{"formula": "aqueous-phase H2SO5 oxidation of the Si(SiH3)3-SiH3 cluster model of Si at its Si-Si bond", "case": "extra explicit H2O: 3, etchant: 1 M and preassociated, oxidation: single-step", "xc": "ωB97M-V/SMD//B3LYP-D4", "remark": "this method missed its lab check", "ΔE_elec of the reactant complex vs. separated reactants [kJ mol⁻¹]": -24.0, "electronic energy of the transition state relative to the separated reactants (2 Si-O bonds form, Si-Si breaks, O-O breaks and 2 H transfers) [kJ/mol]": 82.4, "electronic energy ΔE of the product complex referenced to the free reactants [kJ mol⁻¹]": -505.2}
{"formula": "amorphous multicomponent oxide with In, Ga and Zn cations in a mole ratio of 2:3:1", "case": "O atom (of a hydroxyl; neighbours Zn at 2.01 Å (which has 5 O), Ga at 2.16 Å (5 O), In at 2.31 Å (5 O); H at 0.967 Å; 0.97 Å from the defect) at interstitial H (charge -1; as a hydroxyl; nearest metals Zn at 2.4 Å, In at 2.5 Å, In at 2.5 Å, Ga at 2.7 Å and Ga at 2.7 Å)", "xc": "HSE06 on r²SCAN geometries", "remark": "such values missed their lab check; a learned potential made the glass; metals trap two of the electrons, and in HSE06 such forms are almost never as stable as charge +1", "NQCC C_Q for ¹⁷O [MHz]": -6.68, "EFG asymmetry parameter η": 0.28}
{"formula": "non-crystalline In-Ga oxide of metal composition In:Ga = 2:1", "case": "O atom (bonded to 3 In and 1 Ga; 2.59 Å from the defect) at an O vacancy (charge 0; the missing O was bonded to 4 In; nearest metals In at 1.6 Å, In at 2.2 Å, In at 2.2 Å, In at 2.6 Å and In at 3.6 Å)", "xc": "r2SCAN", "remark": "not checked against measurements; a learned potential made the glass; with the core hole its sign may differ", "initial-state ΔBE(O 1s) vs. the O mean in the defect-free film [eV]": 0.48, "ΔEB(O 1s, initial state) with respect to the same site in the defect-free cell [eV]": 0.33}
{"formula": "α-cristobalite SiO2(101) surface with 4.9 single silanols/nm²", "case": "etch step (*O)3SiF + HF(g) + H2O(g) → (*O)2SiF2 + *OH + H2O(g) (HF breaking the Si-O back bond, with H2O as the proton's relay; biaxially strained by +2%), lateral cell size: 1.70 nm²", "xc": "r²SCAN+rVV10", "remark": "charges from the smooth valence density", "partial charge (Bader) on the reacting silicon at the transition state [e]": 3.28, "partial charge (Bader) on the reacting fluorine at the transition state [e]": -0.84}
{"formula": "bare (010)-oriented β-Ga2O3 surface", "case": "O atom (in ClMoO2; bonded to Mo, and to Ga of the surface) of reacted MoO2Cl2 (split into ClMoO2 (on Ga and O) and Cl (on Ga)), coverage = 0.73/nm2", "xc": "PBEsol ΔSCF on r²SCAN+rVV10 geometries", "remark": "not checked against measurements; the surface is metastable, as it has a lower form; other products may be lower", "O 1s core-electron binding energy shift (ΔCEBE) relative to O bound to Mo in an isolated MoO2Cl2 molecule [eV]": -1.41}
{"formula": "the aqueous cleavage of the Si-Si bond of Si(NH2)3-SiH3 (a cluster model of silicon-rich nitride) by HF2⁻", "case": "3 further explicit waters, etchant at 1 mol/L, an alternative to the lowest path found, associative path", "xc": "ωB97M-V/C-PCM//B3LYP-D4", "remark": "this method missed its lab check", "Gibbs energy of activation at 25 °C taken as the largest increase from the reactants or any preceding minimum [kJ mol⁻¹]": 80.0}
{"formula": "cubic Ag", "sg": "Fm-3m, No. 225", "case": "substitutional Al on the Ag site at the 1/2⟨110⟩ edge dislocation, 1/2⟨110⟩(111) slip system, dislocation line along ⟨112⟩, one defect every 9.9 Å along the dislocation", "xc": "r²SCAN on PBEsol geometries", "remark": "this method missed its lab check", "binding energy to the dislocation (positive = attractive) [eV]": 0.13}
{"formula": "α-Al2O3", "case": "vanadium-on-aluminum substitution, charge 0, spin 1, about C3 symmetry, nucleus: O with 4 Al at 1.85 to 1.97 Å, 3.89 Å from the atom with the most spin, mean of 3 alike", "xc": "r²SCAN on HSE06 geometries", "oxygen-17 quadrupole coupling constant (QCC) [MHz]": 2.22, "N↑ − N↓ in the atom's Voronoi cell [electrons]": 0.000}
{"formula": "breaking of the Si-N bond by F⁻(aq) in silicon nitride modeled as the cluster Si(NH2)2(OH)-NHSiH3", "case": "etchant 1 mol dm⁻³, 1 additional explicit solvent water, associative mechanism", "xc": "DLPNO-CCSD(T)/CBS//B3LYP-D4 plus ωB97M-V/SMD solvation", "remark": "this method missed its lab check; the change with temperature is unreliable; with so few waters the barrier may be far off; ωB97M-V's Si-N barriers are far below those from measured etch rates", "decadic logarithm of the Eyring–Polanyi rate per bond in s⁻¹ at 80 °C with etchant at 1 mol dm⁻³": 4.9}
{"formula": "bare Al(111)", "case": "band of the rock of CH3 bonded to N (mixed with the motion of the slab's own bonds; Al-N stretch of N bonded to Al and two C; the 4th highest in wavenumber of 4 such; one mode per cell) at the reacting site after the step SiMe3(NMe2) → SiMe3* + NMe2*, 1.1 nm² cell", "xc": "r²SCAN+rVV10", "remark": "the product may have lower forms", "relative contribution of the named vibration to the band [%]": 26}
{"formula": "hydroxylated monoclinic HfO2(-111), with 2.3 terminal OH, 2.3 bridging OH and 2.3 H2O per nm²", "case": "F atom (bonded to Mo; one of 2 alike) of intact adsorbed MoF6, coverage 0.76 per nm²", "xc": "r²SCAN on r²SCAN+rVV10 geometries", "remark": "a bond of the surface opens", "ground-state partial charge on F from Bader analysis [e]": -0.55, "initial-state ΔBE(F 1s) range across like atoms (max − min) [eV]": 0.17}
{"formula": "cubic GaSb", "sg": "F-43m, No. 216", "case": "tensile axis ∥ [100], all other σij = 0", "xc": "r2SCAN", "remark": "this method missed its lab check", "ideal tensile strength (first maximum of the true stress) [GPa]": 13.6, "normalised ideal strength σid/E": 0.214}
{"formula": "the aqueous cleavage of the Zr-O bond of Zr(OH)F2-OZr(OH)3 (a cluster model of ZrO2) by H2O2 (keeping its O-O bond)", "case": "3 further explicit waters, etchant at 1 mol/L, a path on which the metal first binds the new group", "xc": "ωB97M-V/SMD//B3LYP-D4", "remark": "this method missed its lab check; includes the metal's uptake of water; the metal may hold too few waters; forms with a further bridge, which can be much lower, were left out", "reactant-complex free energy at 25 °C, referenced to the free reactants [kJ mol⁻¹]": -80.8, "G(TS1) − G(separated reactants) for Zr–O formation at 25 °C [kJ mol⁻¹]": -63.7, "G_rel of the 1st intermediate (intact bond, new metal-bound group other than H2O, T = 25 °C, referenced to separated reactants) [kJ mol⁻¹]": -91.4, "second-intermediate free energy referenced to the free reactants (bond not yet broken, entering group other than water bonded to the metal, 25 °C) [kJ mol⁻¹]": -112.0, "relative free energy of TS3 (2 H transfers, 25 °C, isolated reactants = 0) [kJ mol⁻¹]": -56.9, "Gibbs energy ΔG at 25 °C of the third intermediate referenced to the separated reactants (uncleaved bond, new ligand other than water at the metal centre) [kJ mol⁻¹]": -127.4}
{"formula": "second transition state in the aqueous cleavage of the Si-O bond of Si(OSiH3)2(O⁻)-OSiH3 (a cluster model of SiO2 in an alkali) by HF with H3O⁺", "case": "3 further explicit waters, etchant at 1 mol/L, its parts already together, associative path; at this point: H transfer", "xc": "ωB97M-V/SMD//B3LYP-D4", "Wiberg bond index of the Si–O bond to the leaving group": 0.43, "q_IAO(central Si) [e]": 1.90, "leaving-oxygen IAO charge [e]": -0.90}
{"formula": "gaseous Nb(NMe2)4", "case": "name: tetrakis(dimethylamido)niobium", "xc": "binary-encounter-Bethe (BEB) theory on G0W0 levels//ωB97X-D3(BJ)", "remark": "not checked against measurements", "total electron impact ionisation cross-section at 8 eV [Å²]": 0.503, "total electron impact ionisation cross-section at 10 eV [Å²]": 2.16, "total electron impact ionisation cross-section at 12 eV [Å²]": 4.17, "total electron impact ionisation cross-section at 15 eV [Å²]": 8.38, "total electron impact ionisation cross-section at 20 eV [Å²]": 17.7, "total electron impact ionisation cross-section at 30 eV [Å²]": 30.5}
{"formula": "Si0.5Ge0.5(100)-2×1 with 1 ML of H (one on every dimer atom)", "case": "Cl atom (bonded to Ta; Cl-Ta 2.26 Å) of intact adsorbed TaCl5, coverage = 0.82/nm2", "xc": "r²SCAN ΔSCF on r²SCAN+rVV10 geometries", "remark": "not checked against measurements; one random arrangement of the alloy", "core-level Cl 2p3/2 binding-energy shift relative to Cl bonded to Ta in gaseous TaCl5, a mean over 5 such atoms [eV]": -1.58, "Cl 2p3/2 initial-state CLS relative to the Cl bonded to Ta in the free TaCl5 molecule, mean of 5 such atoms [eV]": -0.18, "CLS_FS of Cl 2p3/2 with respect to Cl bonded to Ta in gaseous TaCl5, a mean over 5 such atoms [eV]": -1.40}